Computed values

According to ωB97M-V/SMD//B3LYP-D4 with no outer waters, the [Fe(C₂H₃O₂)(OH)(H₂O)₄] species in an aqueous medium (octahedral, quintet, ligand bound by 1 carboxyl O; ligand, in any protonation state: acetate) has a Fe charge in Knizia's intrinsic atomic orbital scheme of 1.39 e, an IAO-based charge of coordinated acetate of -0.77 e, a q_IAO(OH ligand) of -0.79 e, a mean IAO partial charge on the H₂O ligands of 0.04 e, a maximum hydrogen IAO charge of 0.426 e and an electron spin population at the iron centre of 3.77.